Simulation summary

| crystal | case | functional | remark | mixing enthalpy ΔH$_{mix}$ with respect to MgFeClBr$_3$ and MgFeClI$_3$ in the same 2D structure [meV atom⁻¹] |
|---|---|---|---|---|
| Mg2Fe2Cl2I5Br | sheet | HSE06 | doubtful: it includes the strain energy of another functional's geometry | 0.174 |